Al5CuPt6 [Immm, #71]
functional: r²SCAN
mean Bader basin volume (Pt): 22.3 Å³
mean Bader basin volume (Cu): 11.5 Å³
mean Bader basin volume (Al): 5.0 Å³

CsHfNaO3 [Cmcm, #63]
functional: r²SCAN
mean Bader basin volume (Cs): 32.5 Å³
mean Bader basin volume (Na): 8.7 Å³
mean Bader basin volume (Hf): 11.2 Å³
mean Bader basin volume (O): 17.3 Å³

Cl2O2Sr2Zn [I4/mmm, #139]
functional: r²SCAN
mean Bader basin volume (Sr): 16.9 Å³
mean Bader basin volume (Zn): 9.5 Å³
mean Bader basin volume (O): 13.3 Å³
mean Bader basin volume (Cl): 28.3 Å³

Y6MgFe2 [Immm]
functional: r²SCAN
mean Bader basin volume (Y): 23.9 Å³
mean Bader basin volume (Mg): 37.2 Å³
mean Bader basin volume (Fe): 30.7 Å³

LaZn2Ga4 [Cmmm]
functional: r²SCAN
mean Bader basin volume (La): 23.6 Å³
mean Bader basin volume (Zn): 17.5 Å³
mean Bader basin volume (Ga): 18.8 Å³

Ca2Ga4Ni5 [Fmmm, #69]
functional: r²SCAN
mean Bader basin volume (Ca): 13.6 Å³
mean Bader basin volume (Ni): 16.5 Å³
mean Bader basin volume (Ga): 16.5 Å³

CaS2Se2Y2 [P2/m, #10]
functional: r2SCAN+rVV10
mean Bader basin volume (Ca): 13.7 Å³
mean Bader basin volume (Y): 14.6 Å³
mean Bader basin volume (Se): 37.3 Å³
mean Bader basin volume (S): 34.2 Å³

As4Mn6Y [P-6m2, #187]
functional: r²SCAN
mean Bader basin volume (Y): 15.3 Å³
mean Bader basin volume (Mn): 13.0 Å³
mean Bader basin volume (As): 22.9 Å³

LiH [Fm-3m]
functional: r²SCAN
mean Bader basin volume (Li): 3.4 Å³
mean Bader basin volume (H): 12.7 Å³

FeIrO5 [P-1, #2]
functional: r2SCAN+U
mean Bader basin volume (Fe): 7.7 Å³
mean Bader basin volume (Ir): 10.4 Å³
mean Bader basin volume (O): 12.2 Å³

CaAcOsO6 [P312]
functional: r²SCAN
mean Bader basin volume (Ca): 11.6 Å³
mean Bader basin volume (Ac): 23.4 Å³
mean Bader basin volume (Os): 9.4 Å³
mean Bader basin volume (O): 15.6 Å³

AgCaF6Mg [P4_2nm, #102]
functional: r²SCAN
mean Bader basin volume (Ag): 15.4 Å³
mean Bader basin volume (Ca): 11.7 Å³
mean Bader basin volume (Mg): 4.6 Å³
mean Bader basin volume (F): 15.2 Å³

C8H16Br4S4Sn [Cmcm]
functional: r2SCAN+rVV10
mean Bader basin volume (Sn): 15.4 Å³
mean Bader basin volume (C): 8.6 Å³
mean Bader basin volume (H): 5.6 Å³
mean Bader basin volume (S): 24.5 Å³
mean Bader basin volume (Br): 37.1 Å³

Chevrel-phase LuMo6Se8
functional: r²SCAN
mean Bader basin volume (Lu): 15.7 Å³
mean Bader basin volume (Mo): 14.1 Å³
mean Bader basin volume (Se): 25.6 Å³

BiCo2Ti8 [C2/m, #12]
functional: r²SCAN
mean Bader basin volume (Ti): 13.4 Å³
mean Bader basin volume (Co): 21.8 Å³
mean Bader basin volume (Bi): 32.6 Å³

Hf3N8NbZr3 [R-3m, #166]
functional: r²SCAN
mean Bader basin volume (Hf): 10.8 Å³
mean Bader basin volume (Zr): 11.5 Å³
mean Bader basin volume (Nb): 10.2 Å³
mean Bader basin volume (N): 13.3 Å³

Ag2CoGaF7 [Imma]
functional: r2SCAN+U
mean Bader basin volume (Ag): 19.6 Å³
mean Bader basin volume (Co): 9.0 Å³
mean Bader basin volume (Ga): 6.4 Å³
mean Bader basin volume (F): 12.9 Å³

Ca2Na3Se6Ta [C2/m, #12]
functional: r2SCAN+rVV10
mean Bader basin volume (Na): 9.5 Å³
mean Bader basin volume (Ca): 13.4 Å³
mean Bader basin volume (Ta): 13.5 Å³
mean Bader basin volume (Se): 36.8 Å³

H3O3Yb [R-3, #148]
functional: r²SCAN
mean Bader basin volume (Yb): 12.5 Å³
mean Bader basin volume (O): 16.6 Å³
mean Bader basin volume (H): 1.8 Å³

As2Sc3 [P4/m, #83]
functional: r²SCAN
mean Bader basin volume (Sc): 13.1 Å³
mean Bader basin volume (As): 32.0 Å³

AlNi4Zn3 [P4/mmm, #123]
functional: r²SCAN
mean Bader basin volume (Ni): 13.5 Å³
mean Bader basin volume (Zn): 11.3 Å³
mean Bader basin volume (Al): 5.3 Å³

AlBaCu [Pnma, #62]
functional: r²SCAN
mean Bader basin volume (Ba): 26.7 Å³
mean Bader basin volume (Cu): 24.5 Å³
mean Bader basin volume (Al): 21.7 Å³

NbRu5V6 [Cmmm, #65]
functional: r²SCAN
mean Bader basin volume (Nb): 15.0 Å³
mean Bader basin volume (V): 9.7 Å³
mean Bader basin volume (Ru): 18.1 Å³

Ag3Al4Y2Zn [P-4m2, #115]
functional: r²SCAN
mean Bader basin volume (Y): 17.1 Å³
mean Bader basin volume (Ag): 29.7 Å³
mean Bader basin volume (Zn): 21.0 Å³
mean Bader basin volume (Al): 12.7 Å³